| Formula | Symmetry | System | Method | Remark | Result | experiment |
|---|---|---|---|---|---|---|
| Mn<sub>2</sub>WB<sub>4</sub> | #71 | (010)-oriented surface, thickness t = 7.7 Å | PBE | - | work function 5.03 eV | - |
| orthorhombic NiSi | #62 | (001)-oriented surface, thickness t = 11.0 Å | SevenNet-l3i5 (machine-learned potential) | - | surface energy σ 1.69 J/m² | - |
| HfRe2S3Se3 | - | sheet | PBE | doubtful | electron affinity (EA) 4.65 eV | - |
| AlGaO<sub>3</sub> | #148 | (10-11)-oriented surface, thickness t = 16.3 Å | HSE06@PBE | - | electron affinity (EA) 4.12 eV | - |
| L10 PtNi | #123 | (101)-oriented surface, thickness t = 4.3 Å | PBE | - | work function 5.32 eV | - |
| Ge | - | B at a substitutional site, 1 of 54 replaced | LDA | doubtful | ΔE<sub>sub</sub> 0.81 eV | - |
| TiNb2TaC4 | P2/m | neutral Nb-on-Ta antisite, 32-atom cell, from the pure elements | PBEsol | doubtful: it includes the strain energy of another functional's geometry | formation enthalpy 0.19 eV | - |
| PtTiSi<sub>2</sub> | #31 | (010)-oriented surface, thickness t = 16.4 Å | PBEsol | - | average nearest-neighbour interatomic distance 2.499 Å; slab thickness d between the centres of the outermost atoms 14.83 Å; closest atom–atom distance 2.417 Å | - |
| Sn<sub>3</sub>PbO<sub>4</sub> | - | two-dimensional crystal | revPBE+D3 | doubtful | ionization energy 4.33 eV | - |
| AgAl6 | C2/m | (100) surface, 4.3 Å film | PBEsol | - | average nearest-neighbour interatomic distance 2.720 Å; slab thickness d between the centres of the outermost atoms 3.262 Å; closest atom–atom distance 2.677 Å | - |
| GeTe | - | Ge-site Sb in a sheet, x_Sb = 25% | PBE | doubtful | total spin moment per cell 0.279 Bohr magnetons; highest spin moment of any atom 0.063 Bohr magnetons | - |
| nantokite (CuCl) | - | (110)-oriented surface, thickness t = 5.6 Å | PET-MAD-S 1.6 (machine-learned potential) | - | surface energy σ 0.02 J/m² | - |
| ZrHf<sub>3</sub>Pb<sub>4</sub>S<sub>12</sub> | #6 | - | PET-OMAD-S+D3(BJ) (machine-learned potential) | - | polycrystalline transverse sound velocity 1.958 km/s; Debye temperature (elastic) 232.4 K | - |
| BiZn | #61 | (010)-oriented surface, thickness t = 7.9 Å | revPBE+D3(BJ) | - | computed direct band gap 0.533 eV | - |
| Cr<sub>3</sub>Se<sub>4</sub> | #12 | (001)-oriented surface, thickness t = 11.2 Å | LDA | doubtful: it includes the strain energy of another functional's geometry | surface energy σ 1.43 J/m² | - |
| GaAs | - | As-site Te, 1 of 16 replaced | LDA | doubtful: it includes the strain energy of another functional's geometry | ΔE<sub>sub</sub> 1.04 eV | - |
| alpha-WO<sub>3</sub> | #129 | W-site Nb, x_Nb = 12.5% | PBEsol | doubtful | computed width of the largest electronic gap close to E<sub>F</sub> 0.849 eV | undoped WO3 (P21/c): band gap 2.75 eV |
| Ba2S3 | I41md | Y substituting for Ba (5-fold site), 25% Y | WC | - | computed electronic gap between occupied and empty levels 0.000 eV | - |
| SnGeSe<sub>2</sub> | #11 | two-dimensional crystal, 2-layer | HSE06@PBE | - | electron affinity (EA) 3.81 eV | - |
| zinc blende SnGe | - | Ge-site As, x_As = 12.5% | PBE | doubtful | average DOS within approximately ±0.4 eV of the Fermi level 0.172 states/eV per atom | - |
| Ga<sub>2</sub>In<sub>2</sub>S<sub>2</sub>TeSe | #157 | neutral missing Ga atom (site 4 of 4), 24-atom simulation cell | PBE+D3(BJ) | doubtful | total spin moment per cell 0.314 Bohr magnetons; highest spin moment of any atom 0.026 Bohr magnetons | - |
| NbScS<sub>2</sub>Se<sub>2</sub> | #156 | neutral S-on-Se antisite defect (next to 3 Sc), 24 atoms per supercell, pure elements as reference | PBE+D3(BJ) | - | formation enthalpy -0.13 eV | - |
| 1T-TaS<sub>2</sub> | - | two-dimensional crystal, number of layers: 1 | optB88-vdW | - | average DOS within approximately ±0.2 eV of the Fermi level 0.515 states/eV per atom | - |
| Ga<sub>3</sub>AsSb<sub>2</sub> | #156 | (11-20)-oriented surface, thickness t = 8.5 Å | PBE | doubtful: it includes the strain energy of another functional's geometry | surface energy σ 0.42 J/m² | - |
| TiBr<sub>3</sub>Cl | #3 | - | vdW-DF-cx | - | computed band gap E<sub>g</sub> 1.72 eV | - |
| MoWGe<sub>2</sub>Si<sub>2</sub> | #12 | (110)-oriented surface, thickness t = 12.0 Å | r2SCAN | - | work function 5.03 eV | - |
| InGaSSe | R3m | - | rSCAN | - | conduction-band effective mass 0.15 m_e | - |
| Cu<sub>2</sub>InSb | #187 | - | AM05 | - | average volume per atom 18.6 A^3/atom | - |
| TiN | P63/mmc | (10-10) surface, 10.1 Å film | PBE | - | average DOS within approximately ±0.2 eV of the Fermi level 0.417 states/eV per atom | - |
| PtSn<sub>3</sub>Te<sub>8</sub> | #164 | (10-10)-oriented surface, thickness t = 11.1 Å | PBEsol | - | average DOS within approximately ±0.2 eV of the Fermi level 0.627 states/eV per atom | - |
| YRbOS | #25 | S-site Te, 1 of 8 replaced | PBE | doubtful: it includes the strain energy of another functional's geometry | ΔE<sub>sub</sub> 1.22 eV | - |
| Ga<sub>3</sub>PAs<sub>2</sub> | #8 | P-site Ge, 1 of 6 replaced | PBEsol | doubtful: it includes the strain energy of another functional's geometry | ΔE<sub>sub</sub> 1.36 eV | - |